First-principles data

Q: What does HSE06+D3 give for a two-dimensional crystal of SnZnS2 (Cm) (2-layer)?
A: The cleaving energy is 0.3 J m⁻².

Task: estimate the DFT-r2SCAN result for a Sc substitutional on La (ScLa) in LiLa2FeO6 (R-3) (1/8 substitution) (remark: not the ground state).
Answer: total spin magnetic moment of the cell 12 Bohr magnetons and largest single-site spin moment (m_max) 2.447 Bohr magnetons

Q: What does DFT-r2SCAN give for CoMg4Zn4 (P-6) (remark: doubtful: the cell and its end members may not have kept one structure)?
A: The ΔE_mix vs. P-62m CoZn8 and P-62m CoMg8 is -7.350 meV atom⁻¹.

Task: estimate the DFT (LDA) result for the neutral La vacancy (VLa) (next to 3 F) in La2Se2HF (P-6m2) (24-atom host supercell) (remark: doubtful: the moment doesn't fit the electron count, so bands are partly filled on this k-mesh).
Answer: computed widest DOS gap near the Fermi level EF 2.031 eV and computed highest occupied to lowest unoccupied eigenvalue gap 0.000 eV

Task: estimate the WC result for a (11-20)-oriented Ti4BiN2S surface (P-6m2) (4.8-Å-thick slab).
Answer: E_vac − EF 3.5 eV

Q: What does DFT-HSE06 give for CuNiO2 (C2/m) (remark: doubtful)?
A: The largest single-site spin moment (m_max) is 1.657 Bohr magnetons.

Q: What does DFT-PBEsol give for Ti4Mo5 (Fmmm)?
A: The average volume per atom is 15 A^3/atom.

Task: estimate the DFT-r2SCAN result for SrNbNO2 (I4cm).
Answer: average volume per atom 13 A^3/atom

Q: What does MACE-MPA-0 (machine-learned potential) give for Ba2MgAs2 (Cmc21)?
A: The average volume per atom is 33 A^3/atom.

Task: estimate the GW (G₀W₀@r²SCAN) result for ordered Sb2S0.5Te2.5 (Cm).
Answer: computed VBM–CBM gap 0.3 eV

Task: estimate the DFT (LDA) result for CoNi2Si6 (C2/m).
Answer: mean density of states in a window of roughly ±0.2 eV centred on EF 0.162 states/eV per atom

Q: What does DFT-r2SCAN give for the (001) surface of ZrTiO4 (P21) (5.1 Å film)?
A: The conduction band minimum below the vacuum level is 1.7 eV.

Q: What does DFT-r2SCAN give for BaHf2O5 (C2/m)?
A: The cell parameter a is 18.24 angstrom, the b is 4.098 angstrom and the c-axis lattice parameter is 9.807 angstrom.

Task: estimate the DFT-HSE06 result for a Cu substitutional on Ru (CuRu) in MoRu4Al3 (I4/mmm) (1/16 substitution).
Answer: mean density of states in a window of roughly ±0.4 eV centred on EF 0.169 states/eV per atom

Q: What does DFT-PBEsol give for Si substituting for In in Pd2InGa (P4/mmm) (1 in 8)?
A: The substitution energy E_sub is 0.6 eV.

Q: What does DFT-PBEsol give for a neutral Cu interstitial in NaO (P63/mmc) (32-atom cell, O-rich)?
A: The energy of formation is 1.7 eV.

Q: What does r²SCAN+rVV10 give for a (1 1 0)-oriented MnRh2Ga surface (Fm-3m) (8.4-Å-thick slab)?
A: The net magnetic moment μ is 1.2 μ_B/atom.

Q: What does MACE-MPA-0 (machine-learned potential) give for a Ge substitutional on Pb (GePb) (site 1 of 3) in ordered PbSnSe0.75Te1.25 (Cm) (1/8 substitution)?
A: The substitution energy E_sub is 0.8 eV.

Task: estimate the DFT-HSE06 result for the neutral H vacancy (VH) (site 2 of 2) in orthorhombic BaH4P2O8 (60-atom host supercell).
Answer: computed widest DOS gap near the Fermi level EF 5.015 eV, computed highest occupied to lowest unoccupied eigenvalue gap 2.514 eV, total spin magnetic moment of the cell 1 Bohr magnetons and largest single-site spin moment (m_max) 0.546 Bohr magnetons

Task: estimate the DFT-PBEsol result for a neutral Rh vacancy in MnRh2TeO8 (P2/m) (24-atom cell, from the pure elements) (remark: doubtful: the run may have ended in a false, metastable or unconverged electronic or spin state).
Answer: energy of formation 3.0 eV

Task: estimate the DFT-PBEsol result for Hf2Mo3Ge4 (P21/c).
Answer: mean density of states in a window of roughly ±0.4 eV centred on EF 0.620 states/eV per atom

Q: What does DFT-PBEsol give for a (0001)-oriented CdO surface (P63/m) (7.4-Å-thick slab)?
A: The surface energy γ is 0.6 J m⁻².
Measurements on CdO (Fm-3m) find a mean surface energy of 0.5 J/m² (rough surface enthalpy from heat of dissolution of powder, heat of solution calorimetry).

Task: estimate the HISS+SOC result for a sheet of W3Mo2S7Se3 (Cm) (2 layers) (remark: doubtful).
Answer: conduction band minimum below the vacuum level 3.8 eV

Task: estimate the DFT-HSE06 result for a (11-20)-oriented Cs3GaF6 surface (R-3) (6.7-Å-thick slab).
Answer: computed VBM–CBM gap 6.7 eV